With MACE-MPA-0+D3(BJ) (machine-learned potential), we obtain for Mg2CdZnO4 (No. 99) a single-crystal elastic constant C44 of 63.52 GPa, a Poisson's ratio νH in the Hill approximation of 0.332, a polycrystalline longitudinal elastic wave velocity vl of 6.209 km s⁻¹, a S-wave velocity of the polycrystalline material of 3.115 km s⁻¹ and a θD^el of 471.7 K.
With PET-MAD-S 1.6 (machine-learned potential), we obtain for LiBeSb (No. 129) a single-crystal elastic constant C44 of 38.11 GPa, a Poisson's ratio νH in the Hill approximation of 0.230, a polycrystalline longitudinal elastic wave velocity vl of 4.624 km s⁻¹, a S-wave velocity of the polycrystalline material of 2.739 km s⁻¹ and a θD^el of 352.6 K.